## Y3PdZn2 (P4/mmm), +1.2% uniaxial strain along [001]
PET-OMat-S (machine-learned potential) results
cell volume per atom: 22.6 A^3/atom

## YGaCl6 (R-3), on the lattice of BiGaCl6
HSE06 results
theoretical minimum direct energy gap: 4.547 eV
modulus of rigidity (Hill average): 18.04 GPa
VRH Young's modulus: 41.62 GPa
elastic stiffness constant C<sub>11</sub>: 37.81 GPa
elastic stiffness constant C<sub>12</sub>: -0.85 GPa
elastic stiffness constant C<sub>13</sub>: 16.09 GPa

## monoclinic La<sub>4</sub>PTe<sub>2</sub>S (P2/m)
LDA results
near-Fermi-level density of states (DOS, window half-width ≈ 0.2 eV): 0.475 states/eV per atom

## tetragonal BaSrFe<sub>2</sub>O<sub>6</sub> (P4/mmm), up-up-down spin configuration
r2SCAN results
largest atomic spin magnetic moment: 3.384 Bohr magnetons

## V6CuTeSe (P-6), on the lattice of Ti6CuTeSe
r2SCAN results
near-Fermi-level density of states (DOS, window half-width ≈ 0.2 eV): 0.968 states/eV per atom

## InScSe2 (C2/m)
PET-MAD-S 1.6 (machine-learned potential) results
formation energy: -1.34 eV atom⁻¹

## monoclinic VTi<sub>5</sub>C<sub>6</sub> (C2/m), ε<sub>biax</sub> = +1.5% in the (100) plane
r2SCAN results
cell volume per atom: 10.2 A^3/atom

## antiperovskite La<sub>3</sub>InN (Pm-3m), biaxially strained by +4.5% in the (001) plane, cell otherwise fixed
SCAN results
near-Fermi-level density of states (DOS, window half-width ≈ 0.2 eV): 0.462 states/eV per atom
strain energy per atom: 50.63 meV/atom
half-trace of the in-plane stress tensor (compression negative): 6.240 GPa